amorphous InGaZnO4 (cooled at 270 K/ps), H atom (neighbours Zn at 1.59 Å (which has 3 O), Zn at 1.68 Å (3 O); nearest O at 2.51 and 2.57 Å) at an O vacancy holding one H (charge 0; as H on metal; the missing O was bonded to 2 In and 2 Zn; nearest metals Zn at 1.7 Å, Zn at 1.7 Å, In at 2.7 Å, Ga at 3.0 Å and In at 3.2 Å) | HSE06 on r2SCAN geometries (remark: not checked against measurements; a learned potential made the glass; the structure isn't a minimum in HSE06; it may ionize in a larger cell; this form is never the stable one in HSE06) | isotropic ¹H hyperfine coupling 7.5 MHz | principal ¹H hyperfine value (smallest in size) 6.1 MHz | principal ¹H hyperfine value (middle in size) 6.9 MHz | principal ¹H hyperfine value (largest in size) 9.5 MHz